First-principles data

| Compound | System | Method | Remark | Removal energy (at the easiest site found, with any ligands taken from the surface) [eV] |
|---|---|---|---|---|
| hydroxylated α-quartz SiO2(0001) with 9.7 geminal silanols per nm², after adsorption of 2.8 HF per nm² | removal of one surface atom as H2O(g), simulation cell with a 1.44 nm² cross-section parallel to the surface | rev-vdW-DF2//r2SCAN+rVV10 | not checked against measurements; an upper bound | 0.59 |
| aluminum (100) surface, bare before adsorption, with 25.1 × 10¹⁴ H atoms/cm² adsorbed | removal of one surface atom as AlH(g), simulation cell with a 1.27 nm² cross-section parallel to the surface | rev-vdW-DF2//r2SCAN+rVV10 | not checked against measurements; a rebuilt layer, which a real surface needn't reach; an upper bound | 2.98 |
| copper (111) surface, bare before adsorption, with 6.1 × 10¹⁴ S atoms/cm² adsorbed | removal of one surface atom as Cu(g), simulation cell with a 0.66 nm² cross-section parallel to the surface | rev-vdW-DF2//r2SCAN+rVV10 | not checked against measurements; an upper bound | 4.07 |
| silicon (110), monolayer hydrogen-terminated (one H per top Si atom), after 9.6 H per nm² are replaced by fluorine | removal of one surface atom as SiF(g), simulation cell with a 1.25 nm² cross-section parallel to the surface | RPBE//r2SCAN+rVV10 | not checked against measurements; an upper bound | 4.32 |
| initially bare NiO(100), after replacing 5.8 O per nm² by 2 Cl each | removal of one surface atom as NiCl2(g), 1.38 nm² cell | HSE06//r2SCAN+rVV10 | not checked against measurements; a rebuilt layer, which a real surface needn't reach; an upper bound | 1.70 |
| wurtzite-phase ZnO(0001), hydroxylated at 5.6 bridging OH per nm², with a subsequently adsorbed load of 1.8 HF per nm² | removal of one surface atom as H2O(g), simulation cell with a 1.08 nm² cross-section parallel to the surface | rev-vdW-DF2//r2SCAN+rVV10 | not checked against measurements; a rebuilt layer, which a real surface needn't reach; an upper bound; the polar slab has an unscreened field | 1.20 |
| initially clean NiSi(010) (Pnma setting, b the shortest axis) after adsorption of 10.6 Br/nm² | removal of one surface atom as NiBr2(g), simulation cell with a 1.13 nm² cross-section parallel to the surface | RPBE//r2SCAN+rVV10 | not checked against measurements; a rebuilt layer, which a real surface needn't reach; an upper bound; the starting surface has a lower form | 2.17 |
| Si0.5Ge0.5(100)-(2×1), with one Cl on each dimer atom, after adsorbing 6.5 O per nm² | removal of one surface atom as GeCl(g), 1.23 nm² cell | RPBE//r2SCAN+rVV10 | not checked against measurements; a rebuilt layer, which a real surface needn't reach; an upper bound; one random arrangement of the alloy | 1.40 |